Calculations on the complex formed by an O-site vacancy and a Mg substitutional on Al (V_O–Mg_Al) in sapphire (Al₂O₃) (net spin 0 μB at charge +1 and 1 μB at charge 0) with DD-r2SCAN yield a generalized coordinate change ΔQ, charge states +1/0 of 1.81 amu^½ Å and a largest single-atom relaxation between charge states +1 and 0 of 0.20 Å.

Calculations on the complex formed by a N-site vacancy and a B substitutional on Si (V_N–B_Si) in β-Si₃N₄ (#176) (on the N site with 3 Si neighbours at a mean 1.73 Å, net spin 1 μB at charge -1 and 0 μB at charge -2) with r2SCAN (remark: one charge is never the lowest (negative U); the pair isn't bound at some charges) yield a generalized coordinate change ΔQ, charge states -1/-2 of 5.62 amu^½ Å and a largest single-atom relaxation between charge states -1 and -2 of 0.80 Å.

Calculations on Mo on Ti's site in tetragonal SrTiO3 (I4/mcm) (net spin 1 μB at charge +1 and 2 μB at charge 0) with DD-r2SCAN (remark: depends on the cell's size; may include a distortion of the host itself) yield a generalized coordinate change ΔQ, charge states +1/0 of 1.84 amu^½ Å and a largest single-atom relaxation between charge states +1 and 0 of 0.12 Å.

With HISS, we obtain for an As substitutional on O (As_O) in monoclinic ZrO₂ (#14) (on the O site with 3 Zr neighbours at a mean 2.09 Å, net spin 0 μB at charge +5 and 1 μB at charge +4, in a metastable form at charge +4) (remark: it has rearranged away from the named sites; one charge is never the lowest (negative U)) a generalized coordinate change ΔQ, charge states +5/+4 of 2.65 amu^½ Å and a largest single-atom relaxation between charge states +5 and +4 of 0.18 Å.

Calculations on a Fe substitutional on Ti (Fe_Ti) in rutile TiO₂ (#136) (net spin 3 μB at charge +1 and 4 μB at charge 0) with DD-r2SCAN (remark: one charge is never the lowest (negative U); the spin is unsure; depends on the cell's size) yield a generalized coordinate change ΔQ, charge states +1/0 of 3.31 amu^½ Å and a largest single-atom relaxation between charge states +1 and 0 of 0.18 Å.

Calculations on a P substitutional on Si (P_Si) in Si₂N₂O (#36) (net spin 1 μB at charge 0 and 0 μB at charge -1) with DD-r2SCAN (remark: one charge is never the lowest (negative U); it has rearranged away from the named sites) yield a generalized coordinate change ΔQ, charge states 0/-1 of 6.85 amu^½ Å and a largest single-atom relaxation between charge states 0 and -1 of 1.02 Å.

Calculations on an O vacancy near the interface of SiO₂ on relaxed Si₀.₅Ge₀.₅(001) (0.0 Å into the amorphous SiO2 from interface 1, at a site bonded to 2 Si) with HSE06 (remark: one site in one model; one charge is only metastable; this method missed its lab check; includes rebonding) yield an offset ΔQ of the potential energy minima in the configuration coordinate diagram, 0/-2 of 10.5 amu^½ Å.

Calculations on a Ni substitutional on La (Ni_La) in A-type La₂O₃ (net spin 2 μB at charge -1 and 1 μB at charge -2, in a metastable form at charge -2) with r2SCAN (remark: it has rearranged away from the named sites) yield a generalized coordinate change ΔQ, charge states -1/-2 of 7.99 amu^½ Å and a largest single-atom relaxation between charge states -1 and -2 of 0.91 Å.

With HSE06, we obtain for interstitial H near the interface of Al2O3 on cation-terminated In0.5Ga0.5As(001) (4.4 Å into the amorphous Al2O3 from interface 1, the upper cation-terminated (001) face of In0.5Ga0.5As against Al2O3, bonded to 1 O at charge +1, bonded to 1 Al at charge -1) (remark: one site in one model; one charge is only metastable; this method missed its lab check; includes rebonding) an offset ΔQ of the potential energy minima in the configuration coordinate diagram, 0/-1 of 10.7 amu^½ Å.

Calculations on C on O's site next to F on O's site in alpha-quartz SiO2 (P3221) (net spin 1 μB at charge 0 and 0 μB at charge -1) with HSE06 yield a generalized coordinate change ΔQ, charge states 0/-1 of 1.59 amu^½ Å and a largest single-atom relaxation between charge states 0 and -1 of 0.11 Å.

Calculations on a F substitutional on O (F_O) in ordered Hf₀.₅Zr₀.₅O₂ (#7) (on the O site with 1 Hf + 2 Zr neighbours at a mean 2.11 Å, net spin 1 μB at charge 0 and 0 μB at charge -1) with DD-r2SCAN yield a generalized coordinate change ΔQ, charge states 0/-1 of 4.72 amu^½ Å and a largest single-atom relaxation between charge states 0 and -1 of 0.48 Å.

With DD-r2SCAN, we obtain for the complex formed by a N-site vacancy and a Ga substitutional on Al (V_N–Ga_Al) in wurtzite AlN (#186) (net spin 0 μB at charge +1 and 1 μB at charge 0) a generalized coordinate change ΔQ, charge states +1/0 of 1.96 amu^½ Å and a largest single-atom relaxation between charge states +1 and 0 of 0.17 Å.

Calculations on a substitutional Y impurity (Y_C) in C (#227) (net spin 1 μB at charge 0 and 0 μB at charge -1) with HISS yield a generalized coordinate change ΔQ, charge states 0/-1 of 3.04 amu^½ Å and a largest single-atom relaxation between charge states 0 and -1 of 0.29 Å.

With HISS, we obtain for an O substitutional on As (O_As) in zinc-blende GaAs (#216) (net spin 1 μB at charge 0 and 0 μB at charge -1) (remark: one charge is never the lowest (negative U)) a generalized coordinate change ΔQ, charge states 0/-1 of 10.92 amu^½ Å and a largest single-atom relaxation between charge states 0 and -1 of 1.08 Å.

With HSE06, we obtain for an O vacancy near the interface of a Hf₀.₅Zr₀.₅O₂ and SiO₂ bilayer on Si(001), Hf₀.₅Zr₀.₅O₂ outermost (2.6 Å into the amorphous SiO2 from interface 4, the lower (001) face of Si against SiO2, at a site bonded to 2 Si) (remark: one site in one model; one charge is only metastable; includes a wider rearrangement of the stack; not converged with the cell's size; this method missed its lab check; includes rebonding) an offset ΔQ of the potential energy minima in the configuration coordinate diagram, +1/0 of 17.1 amu^½ Å.

With HSE06, we obtain for Ta on Ga's site in zinc-blende GaP (F-43m) (net spin 2 μB at charge 0 and 1 μB at charge -1) (remark: the spin is unsure) a generalized coordinate change ΔQ, charge states 0/-1 of 0.96 amu^½ Å and a largest single-atom relaxation between charge states 0 and -1 of 0.04 Å.

Calculations on hydrogen interstitial close to the amorphous Al₂O₃/amorphous SiO₂ interface (0.7 Å into the amorphous SiO2 from interface 1, bonded to 1 O at charge +1, bonded to 2 Al at charge -1) with HSE06 (remark: one site in one model; its depth differs with its charge; this method missed its lab check; includes rebonding) yield an offset ΔQ of the potential energy minima in the configuration coordinate diagram, +1/-1 of 12.4 amu^½ Å.

Calculations on W on Ga's site near the interface of amorphous Al2O3 on amorphous InGaZnO4 (0.6 Å into the amorphous InGaZnO4 from interface 2, at a site bonded to 5 O) with HSE06 (remark: one site in one model; one charge is only metastable; the glass itself may hold the carrier; not converged with the cell's size; an unsure charge correction; includes rebonding) yield an offset ΔQ of the potential energy minima in the configuration coordinate diagram, +2/0 of 17.7 amu^½ Å.

Calculations on the complex formed by a Ga-site vacancy and a Zr substitutional on Ga (V_Ga–Zr_Ga) in beta-Ga₂O₃ (#12) (on the Ga site with 4 O neighbours at a mean 1.84 Å and the Ga site with 4 O neighbours at a mean 1.84 Å, net spin 2 μB at charge 0 and 1 μB at charge -1) with r2SCAN (remark: it has rearranged away from the named sites; one charge is never the lowest (negative U)) yield a generalized coordinate change ΔQ, charge states 0/-1 of 2.60 amu^½ Å and a largest single-atom relaxation between charge states 0 and -1 of 0.20 Å.

With r2SCAN, we obtain for Ta on Hf's site next to interstitial H in monoclinic HfO2 (P21/c) (net spin 1 μB at charge -1 and 2 μB at charge -2, in a metastable form at charge -1) (remark: the pair isn't bound at some charges) a generalized coordinate change ΔQ, charge states -1/-2 of 1.81 amu^½ Å and a largest single-atom relaxation between charge states -1 and -2 of 0.14 Å.

With r2SCAN, we obtain for Mg on Si's site next to Si on C's site in 4H-SiC (P63mc) (on the quasi-cubic site of C and the quasi-cubic site of Si, net spin 1 μB at charge +1 and 0 μB at charge 0, in a metastable form at charge +1) (remark: one charge is never the lowest (negative U)) a generalized coordinate change ΔQ, charge states +1/0 of 0.70 amu^½ Å and a largest single-atom relaxation between charge states +1 and 0 of 0.09 Å.

Calculations on Zn on Si's site near the interface of amorphous SiO2 on amorphous InGaZnO4 (5.3 Å into the amorphous SiO2 from interface 1, at a site bonded to 4 O) with HSE06 (remark: one site in one model; involves a charge at which the stack's own anions bond to each other; this method missed its lab check; includes rebonding) yield an offset ΔQ of the potential energy minima in the configuration coordinate diagram, 0/-2 of 15.2 amu^½ Å.

Calculations on an As-site vacancy (V_As) in zinc-blende AlAs (net spin 1 μB at charge +2 and 0 μB at charge +1) with DD-r2SCAN (remark: one charge is never the lowest (negative U)) yield a generalized coordinate change ΔQ, charge states +2/+1 of 4.19 amu^½ Å and a largest single-atom relaxation between charge states +2 and +1 of 0.35 Å.

With r2SCAN, we obtain for the complex formed by an O interstitial defect and a substitutional N impurity (Oᵢ–N_Si) in diamond cubic Si (net spin 1 μB at charge 0 and 0 μB at charge -1) a generalized coordinate change ΔQ, charge states 0/-1 of 1.94 amu^½ Å and a largest single-atom relaxation between charge states 0 and -1 of 0.25 Å.